r2SCAN+rVV10 run on P-3m1 Pr2O3(0001) on Cmcm BaCu4S3(010) finished: W_sep = 0.52 J/m^2, minimum interfacial distance = 2.80 Å, potential step due to the interface dipole = 0.41 eV
r2SCAN+rVV10 run on MoSi2(001) (I4/mmm) on Mg3BN3(10-10) (P63/mmc) (remark: this method failed a lab check: work of separation) finished: W_sep = 1.39 J/m^2
r2SCAN+rVV10 run on TbHg(100) (Pm-3m) on NbRu(111) (P4/mmm) finished: W_sep = 4.25 J/m^2, minimum interfacial distance = 2.65 Å, interfacial contact potential = -1.05 eV
r2SCAN+rVV10 run on GeO2(100) (P42/mnm) on CdTe(110) (F-43m) finished: W_sep = 0.33 J/m^2, minimum interfacial distance = 2.47 Å, potential step due to the interface dipole = 0.53 eV